Formula; System; Functional; Remark; Energy barrier for moving the defect-free domain wall over the same wall area [eV]
Ba-for-Al substitution at the (11-20) 180° domain wall of wurtzite-structure AlN; armchair inversion domain wall, charge state q = -1, areal defect density 1/(107 Å²), flat-wall motion; HSE06 on r2SCAN+rVV10 geometries; not checked against measurements; 2.017